Simulation summary

| formula | symmetry | case | measured | method | remark | result |
|---|---|---|---|---|---|---|
| rock-salt AgCl | Fm-3m | at 6 GPa | - | GFN1-xTB (tight binding) | doubtful | directionally averaged hole effective mass (harmonic mean) 0.837 m_0 |
| KZnP | P-6m2 | - | - | WC | - | directionally averaged hole effective mass (harmonic mean) 0.240 m_0 |
| cubic BaF2 | Fm-3m | at 10 GPa | - | LDA (VWN) | doubtful | directionally averaged hole effective mass (harmonic mean) 2.845 m_0 |
| GaP | - | +2.4% biaxial strain in the (001) plane | unstrained GaP (sphalerite, F-43m): hole mass = 0.67 m_e | revPBE | - | directionally averaged hole effective mass (harmonic mean) 0.205 m_0 |
| rocksalt BaS | - | - | - | PBE+D3 | - | directionally averaged hole effective mass (harmonic mean) 0.555 m_0 |
| zincblende SZn | #216 | at 4.5 GPa | SZn (zincblende, F-43m) at ambient pressure: hole mass = 0.59 m_e (300 K) | r²SCAN | - | directionally averaged hole effective mass (harmonic mean) 0.395 m_0 |
| InN2Sc | #160 | at 2.5 GPa | - | GGA-PBEsol | doubtful | directionally averaged hole effective mass (harmonic mean) 0.947 m_0 |
| CsAu | Pm-3m | +1.2% biaxial strain in the (110) plane | - | TASK | - | directionally averaged hole effective mass (harmonic mean) 0.261 m_0 |
| C2GeSi | #187 | -3% uniaxial strain along [1-100], other dimensions held | - | PBE+D3(BJ) | doubtful | directionally averaged hole effective mass (harmonic mean) 0.537 m_0 |
| alpha-B | #166 | -2.4% biaxial strain in the (10-10) plane | unstrained B (β-rhombohedral, R-3m): hole mass = 1.8 m_e | PW91 | - | directionally averaged hole effective mass (harmonic mean) 0.278 m_0 |
| Cd2SSe | #115 | -0.8% biaxial strain in the (001) plane | - | revTPSS | - | directionally averaged hole effective mass (harmonic mean) 0.239 m_0; E(ε) − E(0) 0.521 meV/atom; average of the two in-plane principal stresses (tension taken as positive) -0.294 GPa |
| rocksalt MgSe | #225 | - | - | PBEsol+D3 | - | directionally averaged hole effective mass (harmonic mean) 0.348 m_0 |